r2SCAN run on 4H-SiC, B_C–F_C pair, 4H polytype, 0 charge state, C site with 4 Si neighbors at 1.89 Å (remark: such values missed their lab check) finished: initial-state E_B(defective) − E_B(pristine) for C 1s, averaged over 2 atoms 2.4 Å from the defect center = -0.06 eV, C 1s binding energy shift relative to defect-free bulk in the initial-state approximation (single atom 3.1 Å from the defect centre) = -0.14 eV, initial-state E_B(defective) − E_B(pristine) for C 1s, averaged over 2 atoms 3.4 Å from the defect center = 0.54 eV, C 1s binding energy shift relative to defect-free bulk in the initial-state approximation (single atom 3.8 Å from the defect centre) = 0.16 eV, C 1s binding energy shift relative to defect-free bulk in the initial-state approximation (single atom 3.9 Å from the defect centre) = 0.11 eV